formula  symmetry  system  theory  E$_{vac}$ − E$_{CBM}$ [eV]
LiInI$_{4}$O$_{12}$  No. 2  2D sheet, 1-layer  GAM  3.39
(010)-oriented Y$_{2}$Zr$_{2}$O$_{7}$ surface  No. 12  film thickness 14.1 Å  r²SCAN  1.66
(100)-oriented AgTlI$_{2}$ surface  No. 140  film thickness 4.1 Å  r2SCAN+SOC  3.62
In4NP2As  Cm  (010) surface, 10.1 Å film  r²SCAN  4.47
(11$\bar{2}$0)-oriented B$_{4}$P$_{2}$AsSb surface  No. 160  film thickness 6.7 Å  r²SCAN  4.77
CsLiCdO2  P-1  (010) surface, 5.6 Å film  r2SCAN+D4  1.89
Tl4InBr5  I4/m  (100) surface, 15.5 Å film  HSE06  2.84
(11$\bar{2}$0)-oriented RbScS$_{2}$ surface  No. 166  film thickness 11.4 Å  r2SCAN+D3(BJ)-ATM  2.32
(001)-oriented SrSnF$_{6}$ surface  No. 225  film thickness 13.1 Å  HISS+SOC  2.86
(001)-oriented GeO$_{2}$ surface  No. 12  film thickness 6.0 Å  SOGGA  5.32
YZnPS  No. 166  2D sheet, 2L  r2SCAN+D3(BJ)  5.08
Hf$_{3}$TiS$_{8}$  No. 166  2D sheet, 2L  TASK  5.34